Computed values

compound	symmetry	case	method	remark	result
amorphous In-Ga-Zn oxide (In:Ga:Zn = 2:1:3)	-	O atom (neighbours Zn at 1.90 Å (which has 4 O), In at 2.08 Å (5 O), In at 2.15 Å (6 O), In at 2.28 Å (6 O)), defect-free, quenched sample 3, 1 eV broadening, energy scale calibrated to ZnO's measured peak	r2SCAN with a full core hole	not checked against measurements; a learned potential made the glass	absolute height of the 1st of 5 peaks in the oxygen K-edge absorption spectrum 1.00 Mb; maximum cross-section σ$_{max}$ of O K-edge absorption peak 2 of 5 0.85 Mb; σ$_{abs}$ at the 3rd of 5 O K-edge peaks 0.65 Mb; absolute height of the 4th of 5 oxygen K-edge XAS peaks 0.46 Mb; absolute height of the 5th of 5 oxygen K-edge XAS peaks 0.46 Mb
AlTi	P4/mmm	He bound to the Ti vacancy, He coordinated by 4 Ti and 8 Al	PBEsol on rescaled r2SCAN geometries	not checked against measurements; run without spin, though r2SCAN would give the crystal moments	interstitial He–vacancy binding energy without zero-point correction (positive = attractive) 2.26 eV; zero-point-corrected vacancy binding energy E$_{bind}$ of interstitial He (ZPE from r2SCAN, positive when binding is favorable) 2.30 eV
reaction Al(CH3CH(CH2)CH3)3* → Al(CH3CH(CH2)CH3)2* + CH3CH(CH2)CH3* on Al-terminated θ-CuAl2(001) precovered with 2.7 (Cp) per nm²	-	1.83 nm² surface supercell	RPBE//rev-vdW-DF2	the barrier may be too high, as the path starts above the reactants' lowest state; a lower path, on which other bonds change too, may exist; the reactant is unbound in this method, so this means little	transition-state energy relative to the adsorbed reactant 2.23 eV
V_Ge near the SiO$_2$/Si$_{0.75}$Ge$_{0.25}$(110) interface with Si$_{0.75}$Ge$_{0.25}$ coherently strained to Si	-	6.5 Å into Si$_{0.75}$Ge$_{0.25}$ from interface 2, local environment 1 Ge + 3 Si	r2SCAN	one site in one model; shallow levels aren't counted; includes a wider rearrangement of the stack	charge state with minimum formation energy at the Si$_{0.75}$Ge$_{0.25}$ VBM 0.00 e; stable charge q at the Si$_{0.75}$Ge$_{0.25}$ conduction-band edge Fermi level position -1 e
a-InGaO (In:Ga = 1:5)	-	In atom (bonded to 5 O and 1 H; to 6 O without the defect; 2.01 Å from the defect) at an O vacancy holding one H (charge +1; as H on metal; the missing O was bonded to 1 In and 2 Ga; nearest metals Ga at 2.0 Å, In at 2.1 Å, Ga at 3.0 Å, Ga at 3.1 Å and Ga at 3.6 Å)	LAK on r2SCAN geometries	such values missed their lab check, which had only other elements; a learned potential made the glass	C_Q(¹¹⁵In) 207 MHz
the reaction cyclo[CH2CH2CH2CH2CH2CH2CH2CH]* → cyclo[CH2CH2CH2CH2CH2CH2CHCH]* + H* on Al/Cu-terminated η2-CuAl(001) (axes b < c < a)	-	-	optB88-vdW//rev-vdW-DF2	not checked against measurements	ΔE$_r$ (each adsorbed species calculated separately) 0.08 eV
amorphous Ni$_{60}$Nb$_{40}$ with one added Ag atom	-	largest interstitial voids as initial sites, relaxed, arithmetic mean over sites	PBEsol on r2SCAN geometries	not checked against measurements; a learned potential made the glass	incorporation energy with respect to bulk Ag 1.31 eV
TiCl$_4$* + SiI$_3$* -> TiCl$_3$* + SiClI$_3$* on Si/Ti-terminated Ti$_5$Si$_3$ (0001)	-	-	RPBE//rev-vdW-DF2	the program warned about an electronic state; close to its periodic image, so may depend on the cell's size; a much lower path may exist; the path's real top is probably higher; only an estimate, as no saddle converged	activation barrier with respect to the separately adsorbed reactants 2.41 eV
amorphous In-Zn oxide (In:Zn = 5:1)	-	O atom (bonded to 3 In and 1 Zn; 3.33 Å from the defect) at an O vacancy (charge +2; the missing O was bonded to 3 In; nearest metals In at 2.5 Å, In at 2.6 Å, In at 2.6 Å, In at 3.4 Å and In at 3.4 Å)	r2SCAN	such values missed their lab check; a learned potential made the glass	¹⁷O QCC (C_Q) -2.38 MHz; electric field gradient asymmetry parameter 0.65
cubic In$_2$O$_3$ (space group Ia-3) in which Mo replaces 1.56% of the In atoms (4.8×10²⁰ cm⁻³)	-	periodic array of neutral dopants, site beside 6 O, at the undoped r2SCAN lattice, a competing form, moved to the site beside 6 O, site symmetry 2	r2SCAN	not checked against measurements	ΔE relative to the preferred form with site symmetry -3 0.04 eV; average Mo nearest-neighbor distance 2.066 angstrom; shortest bond length around Mo 2.013 angstrom; length of the longest bond between molybdenum and its nearest neighbours 2.170 angstrom; Mo off-center displacement 0.03 angstrom; mag. moment/dopant 2.04 Bohr magnetons
a-InZnO (In:Zn = 1:2)	-	O atom (bonded to 1 In and 3 Zn; 3.43 Å from the defect) at an O vacancy with one H 2.4 Å away (charge -1; as H on metal; the missing O was bonded to 2 In and 2 Zn; the metals nearest to the vacant site are In at 1.8 Å, Zn at 2.2 Å, In at 2.4 Å, Zn at 2.4 Å and Zn at 3.5 Å)	LAK on r2SCAN geometries	such values missed their lab check; a learned potential made the glass; it may ionize in a larger cell; metals trap two of the electrons, and in HSE06 such forms are almost never as stable as charge +1	¹⁷O QCC (C_Q) 1.76 MHz
α-cristobalite SiO$_2$(101) slab bearing 4.9 single silanols (≡Si-OH) per square nanometer of surface	-	gain peak (mostly the symmetric C-H stretch of CH2 bonded to C and O) in the infrared difference spectrum (after less before, reacting groups only, field normal to the surface, 20 cm-1 line width) of the step O-HfCl3* + glycol → O-HfCl2(OCH2CH2OH)* + HCl (earlier: HfCl4 binds at O-H and loses Cl as HCl), 1.6 nm² supercell	r2SCAN+rVV10	such values missed their lab check in r2SCAN+rVV10; the product may have lower forms	ω$_{harm}$ 3030 cm-1